Simulation summary

Crystal, Symmetry, Theory, Result
trigonal Fe5Sn, "P-3m1, no. 164", r2SCAN meta-GGA, states at Fermi level with spin-orbit coupling 0.54 per eV per atom
YB2C, P42/mbc, r2SCAN meta-GGA, field gradient Vzz (Y) -0.95 ×10²¹ V/m²; field gradient's asymmetry (Y) 0.69; field gradient Vzz (C) 1.03 ×10²¹ V/m²; field gradient's asymmetry (C) 0.06